Relaxed structures from a DFT study of the gas-phase protolysis Ta(CH3O)4(NH2) + NH3 → Ta(CH3O)3(NH2)2 + CH3OH

They can include metastable forms and fragments. Learned potentials proposed many of the starting structures.

A free molecule (4 C, 14 H, 1 N, 4 O and 1 Ta atoms, singlet), relaxed in ωB97X-D3(BJ):
24
pbc="F F F"
Ta 0.041 -0.125 0.262
C 0.284 -0.288 -2.794
H -0.142 -1.304 -2.734
H 1.16 -0.313 -3.463
H -0.472 0.383 -3.24
O 0.674 0.179 -1.526
C -2.46 -1.856 -0.784
H -2.581 -2.938 -0.603
H -3.266 -1.327 -0.241
H -2.593 -1.666 -1.864
O -1.207 -1.431 -0.351
C 1.235 2.734 0.47
H 1.467 2.807 -0.608
H 0.32 3.323 0.667
H 2.064 3.182 1.043
O 1.057 1.396 0.839
C 2.034 -1.178 2.369
H 2.876 -1.839 2.103
H 2.4 -0.139 2.432
H 1.649 -1.483 3.357
O 1.018 -1.291 1.402
N -1.556 0.877 0.937
H -2.51 0.558 0.871
H -1.495 1.739 1.456

The reactants' complex (4 C, 17 H, 2 N, 4 O and 1 Ta atoms, singlet), relaxed in ωB97X-D3(BJ):
28
pbc="F F F"
Ta 0.347 0.315 -0.264
C -2.494 -0.52 -1.24
H -2.547 -1.237 -0.4
H -2.402 -1.097 -2.179
H -3.442 0.046 -1.284
O -1.412 0.35 -1.086
C -0.041 -2.671 0.173
H 1.032 -2.902 0.03
H -0.454 -3.399 0.895
H -0.54 -2.834 -0.8
O -0.236 -1.364 0.647
C -0.46 3.293 -0.64
H -1.395 2.948 -1.117
H -0.005 4.069 -1.28
H -0.714 3.768 0.328
O 0.428 2.232 -0.462
C 2.718 -0.709 1.496
H 3.269 -0.169 2.287
H 2.032 -1.435 1.97
H 3.455 -1.273 0.895
O 2.01 0.188 0.693
N 1.165 -0.442 -1.915
H 2.146 -0.658 -2.017
H 0.675 -0.549 -2.791
N -0.673 0.967 1.79
H -0.875 0.083 2.249
H -1.537 1.48 1.655
H -0.049 1.521 2.365
